Simulation summary

Crystal	Symmetry	System	Method	Result	expt.
ScMgNi2	Fm-3m, #225	-	DFT-r2SCAN	mass per unit volume 5.29 g cm⁻³; energy of cohesion 4.06 eV/atom; Fermi-level density of states 0.71 per eV per atom	-
TlLuZr2S6	P63/mcm	-	r²SCAN+rVV10	mass per unit volume 4.54 g cm⁻³; energy relative to the most stable decomposition products 24 meV per atom; energy of cohesion 5.47 eV/atom	-
Nb2ReIr	Fm-3m, #225	-	DFT-r2SCAN	mass per unit volume 14.45 g cm⁻³; energy of cohesion 7.16 eV/atom; Fermi-level density of states 1.09 per eV per atom	-
RbCrF4	P4/mbm	-	r²SCAN+U	mass per unit volume 3.97 g cm⁻³	-
SrMn4O5	P-1, #2	-	r²SCAN+U	mass per unit volume 5.30 g cm⁻³; energy relative to the most stable decomposition products 62 meV per atom	-
Rb3BO3	Cmcm	no spin	DFT-PBE	mass per unit volume 3.20 g cm⁻³; energy of cohesion 4.43 eV/atom	-
RbYO2	R-3m, #166	-	DFT-r2SCAN	mass per unit volume 5.02 g cm⁻³; energy relative to the most stable decomposition products -115 meV per atom; energy of cohesion 5.59 eV/atom	-
MnCoB4	Pmn21, #31	-	r²SCAN+rVV10	mass per unit volume 6.07 g cm⁻³; energy relative to the most stable decomposition products 101 meV per atom; energy of cohesion 5.80 eV/atom	-
LiLuF4	I41/a, #88	-	DFT-r2SCAN	mass per unit volume 6.24 g cm⁻³; energy relative to the most stable decomposition products -23 meV per atom; energy of cohesion 5.58 eV/atom	density 6.19 g/cm³ (scheelite, single crystal)
Co2TiO4	P4122	-	r²SCAN+U+rVV10	mass per unit volume 5.07 g cm⁻³	Co2TiO4 (cubic, Fd-3m): density 5.1 g/cm³ (298 K)
KAgNiF6	F-43m, #216	-	DFT-r2SCAN	mass per unit volume 4.43 g cm⁻³; energy of cohesion 3.53 eV/atom	-
GdYb4O5	I4/mmm, #139	-	DFT-r2SCAN	mass per unit volume 11.23 g cm⁻³; energy relative to the most stable decomposition products 27 meV per atom; energy of cohesion 5.77 eV/atom; Fermi-level density of states 0.28 per eV per atom	-
LuSc2Te2Br5	P-1, #2	-	r²SCAN+D4	mass per unit volume 4.48 g cm⁻³; energy relative to the most stable decomposition products 39 meV per atom	-
LiBa2Pt3	R-3m	-	rev-vdW-DF2	mass per unit volume 11.31 g cm⁻³; energy relative to the most stable decomposition products 50 meV per atom; Fermi-level density of states 0.62 per eV per atom	-
CsAsTeO6	P312, #149	-	r²SCAN+rVV10	mass per unit volume 4.84 g cm⁻³; energy relative to the most stable decomposition products -34 meV per atom; energy of cohesion 4.06 eV/atom	-
NbSiBr7Cl	C2/m, #12	-	r²SCAN+rVV10	mass per unit volume 3.54 g cm⁻³; energy relative to the most stable decomposition products 38 meV per atom; energy of cohesion 3.34 eV/atom	-
Ta3MnNi2Si3	Amm2	-	DFT-r2SCAN	mass per unit volume 10.89 g cm⁻³; energy relative to the most stable decomposition products 65 meV per atom; energy of cohesion 6.21 eV/atom; Fermi-level density of states 0.47 per eV per atom	-
RbSbCl6	P42/mcm, #132	-	DFT-PBE	mass per unit volume 2.43 g cm⁻³; energy relative to the most stable decomposition products 52 meV per atom; energy of cohesion 2.56 eV/atom	-
K2AgPdF5	P4/mmm, #123	-	r²SCAN+rVV10	mass per unit volume 4.05 g cm⁻³; energy relative to the most stable decomposition products 87 meV per atom; energy of cohesion 3.60 eV/atom	-
MnGaF6	P2/m, #10	-	r²SCAN+U	mass per unit volume 3.74 g cm⁻³	-
PbVF7	Pm, #6	-	r²SCAN+U	mass per unit volume 5.27 g cm⁻³; energy relative to the most stable decomposition products 47 meV per atom	-
KB3F9(BF4)	R3, #146	-	DFT-r2SCAN	mass per unit volume 2.20 g cm⁻³; energy relative to the most stable decomposition products 23 meV per atom; energy of cohesion 5.12 eV/atom	-
ThCr2Si2-type ScCo2Si2	-	-	DFT-r2SCAN	mass per unit volume 5.43 g cm⁻³; energy of cohesion 5.28 eV/atom; Fermi-level density of states 0.42 per eV per atom	-
HoAu3	C2/m, #12	-	DFT-r2SCAN	mass per unit volume 16.11 g cm⁻³; energy relative to the most stable decomposition products 17 meV per atom; Fermi-level density of states 0.32 per eV per atom	-
rock salt CsI	-	-	DFT-r2SCAN	mass per unit volume 3.65 g cm⁻³; energy of cohesion 2.74 eV/atom	CsI (Pm-3m): density 4.51 g/cm³ (298 K, unactivated), cohesive energy 534 kJ/mol (heats of formation)
Lu6Ni2Pd	Immm	-	DFT-r2SCAN	mass per unit volume 10.71 g cm⁻³; energy relative to the most stable decomposition products 12 meV per atom; energy of cohesion 4.79 eV/atom; Fermi-level density of states 0.84 per eV per atom	-
LiY4RhSi4	P21/m, #11	-	DFT-r2SCAN	mass per unit volume 4.74 g cm⁻³; energy relative to the most stable decomposition products 20 meV per atom; energy of cohesion 5.10 eV/atom; Fermi-level density of states 0.33 per eV per atom	-
Pb2(SO4)F2	C2/c	-	DFT-PBE	mass per unit volume 6.67 g cm⁻³; energy relative to the most stable decomposition products 6 meV per atom; energy of cohesion 4.39 eV/atom	density 6.96 g/cm³ (grandreefite, single crystal, calculated from X-ray cell)
LaOsSi	P4/nmm, #129	-	r²SCAN+rVV10	mass per unit volume 9.23 g cm⁻³; energy relative to the most stable decomposition products -43 meV per atom; energy of cohesion 6.57 eV/atom; Fermi-level density of states 0.72 per eV per atom	-
BaErCuS3	Cmcm, #63	-	DFT-r2SCAN	mass per unit volume 5.66 g cm⁻³; energy relative to the most stable decomposition products -73 meV per atom	-
double perovskite Sr2CoTeO6	-	-	r²SCAN+U	mass per unit volume 6.02 g cm⁻³; energy relative to the most stable decomposition products -42 meV per atom	-
AuBrF	Ibam	-	rev-vdW-DF2	mass per unit volume 7.35 g cm⁻³; energy relative to the most stable decomposition products 22 meV per atom	-